Simulation summary

- (111)-oriented cesium dititanate surface in #12: r2SCAN meta-GGA surface energy σ 0.41 J m-2
- (100)-oriented Co9GeSi2 surface in #59: r2SCAN meta-GGA surface energy σ 1.92 J m-2